Computed values

InBAsSb (space group Pmm2, orthorhombic), at 4.5 GPa by r2SCAN -> maximum first-shell In–neighbour separation r_max 2.846 Å, volume change -6.062 %
Ti2CuAl (space group Pmmm, orthorhombic) by MACE-MPA-0 (machine-learned potential) -> bulk elastic modulus 116 GPa